ωB97M(2)//PBE0-D3(BJ) predicts that the gas-phase reaction SiF3CH3 → SiF3CH2 + H (remark: not checked against measurements) has a reaction enthalpy at 298 K of 434.5 kJ/mol.

ωB97M-V//PBE0-D3(BJ) predicts that the gas-phase reaction Ge(dmamp)2 + NH3 → Ge(NH2)(dmamp) + Hdmamp (dmamp: 1-dimethylamino-2-methyl-2-propoxo) (remark: not checked against measurements) has a reaction enthalpy at 298 K of 67.8 kJ/mol, a Gibbs energy of reaction at 298 K and 1 bar of 50 kJ/mol, a Gibbs energy of reaction at 500 K and 1 bar of 37 kJ/mol and a Gibbs energy of reaction at 700 K and 1 bar of 23 kJ/mol.

ωB97M-V//ωB97X-D3(BJ) gives the gas-phase insertion Si(CH3)3(N(CH3)2) + SiH2 → CH3N(CH3)Si(CH3)2SiH2CH3 a reaction enthalpy at 298 K of -203.7 kJ/mol, a Gibbs energy of reaction at 100 °C and 1 bar of -146.4 kJ/mol, a Gibbs energy of reaction at 200 °C and 1 bar of -130.4 kJ/mol, a Gibbs energy of reaction at 300 °C and 1 bar of -114.4 kJ/mol and a Gibbs energy of reaction at 400 °C and 1 bar of -98.4 kJ/mol.

CCSD(T)//ωB97X-D3(BJ) gives the gas-phase ligand exchange Ti(CH3)Cl3 + BH3 → TiH(CH3)Cl2 + BH2Cl (remark: not checked against measurements) a reaction enthalpy at 298 K of 97.8 kJ/mol.

CCSD(T)//PBE0-D3(BJ) predicts that the gas-phase reaction NbI5 + NH3 → NbI4(NH2) + HI (remark: not checked against measurements) has a reaction enthalpy at 298 K of 28.5 kJ/mol.

r2SCAN-D4//ωB97X-D3(BJ) predicts that the protolysis reaction RhCl(CO)$_2$(g) + HN(CH$_3$)$_2$(g) → Rh(N(CH$_3$)$_2$)(CO)$_2$(g) + HCl(g) (remark: the same calculation in ωB97M-V missed its lab check on transition metals' reaction enthalpies) has a reaction enthalpy at 298 K of 49.1 kJ/mol.

r2SCAN-D4//PBE0-D3(BJ) predicts that the gas-phase reaction Ta(OMe)5 → TaH(OMe)4 + HCHO (remark: not checked against measurements) has a reaction enthalpy at 298 K of 223.4 kJ/mol.

ωB97M-V//PBE0-D3(BJ) predicts that the gas-phase reaction Nb(NtBu)(NEt2)3 + H2O → Nb(NtBu)(NEt2)2(OH) + HNEt2 (remark: not checked against measurements) has a reaction enthalpy at 298 K of -51.4 kJ/mol, a Gibbs energy of reaction at 298 K and 1 bar of -64 kJ/mol, a Gibbs energy of reaction at 500 K and 1 bar of -75 kJ/mol and a Gibbs energy of reaction at 700 K and 1 bar of -86 kJ/mol.

ωB97M-V//PBE0-D3(BJ) gives the gas-phase reaction InMe2Et → InHMe2 + C2H4 (remark: not checked against measurements) a reaction enthalpy at 298 K of 97.1 kJ/mol, a Gibbs energy of reaction at 298 K and 1 bar of 59 kJ/mol, a Gibbs energy of reaction at 500 K and 1 bar of 31 kJ/mol and a Gibbs energy of reaction at 700 K and 1 bar of 3 kJ/mol.

PW6B95-D3(BJ)//ωB97X-D3(BJ) gives the gas-phase ligand exchange Ru(EtCp)(dmpd) + AlH3 → RuH(dmpd) + AlH2(EtCp) (dmpd: 2,4-dimethylpentadienyl) (remark: not checked against measurements) a reaction enthalpy at 298 K of 205.6 kJ/mol.

r2SCAN-D4//ωB97X-D3(BJ) gives the gas-phase ligand exchange Ir(CH2CHCH2)(CO)3 + SiH2Cl2 → IrCl(CO)3 + SiH2ClCH2CHCH2 (remark: not checked against measurements) a reaction enthalpy at 298 K of 35.1 kJ/mol.

ωB97M(2)//PBE0-D3(BJ) gives the gas-phase reaction SnMe4 + H2O → SnMe3(OH) + CH4 (remark: not checked against measurements) a reaction enthalpy at 298 K of -53.6 kJ/mol.